[DFT-LDA] MoSSe (space group P-6m2) (remark: doubtful: it includes the strain energy of another functional's geometry): ΔHf = -0.90 eV atom⁻¹
[revPBE] ordered Zr0.5Ti0.5Si2 (space group Amm2): density of states within about 0.2 eV of the Fermi energy = 0.239 states/eV per atom